Calculated properties

1. H-covered Si(001)-2×1, strained by −3.0% in its plane, neutral Pb atom on Si's site, 2.22 nm² cell: HSE06-D3(BJ)//r²SCAN+rVV10 (remark: r2SCAN+rVV10 missed its lab check) segregation energy from the ninth atomic layer to the top atomic layer (negative if favourable) -0.18 eV, segregation energy from the ninth atomic layer to the second atomic layer (negative if favourable) -0.20 eV, segregation energy from the ninth atomic layer to the third atomic layer (between the dimer rows) (negative if favourable) -0.24 eV, segregation energy from the ninth atomic layer to the third atomic layer (under a dimer row) (negative if favourable) 0.05 eV, segregation energy from the ninth atomic layer to the fourth atomic layer (between the dimer rows) (negative if favourable) -0.24 eV, segregation energy from the ninth atomic layer to the fourth atomic layer (under a dimer row) (negative if favourable) 0.20 eV
2. amorphous phase of In-Ga-Zn-O with 1:1:4 cation stoichiometry, O atom (bonded to 4 Zn; to 1 In and 3 Zn without the defect; 1.50 Å from the defect) at interstitial H (charge -1; as a hydroxyl; nearest metals Zn at 2.2 Å, Zn at 2.3 Å, In at 2.5 Å, Zn at 2.7 Å and Zn at 2.9 Å): DFT (r2SCAN) (remark: such values missed their lab check; a learned potential made the glass; metals trap two of the electrons, and in HSE06 such forms are almost never as stable as charge +1; includes a lasting rearrangement of the glass) C_Q(¹⁷O) -2.00 MHz, ηQ 0.86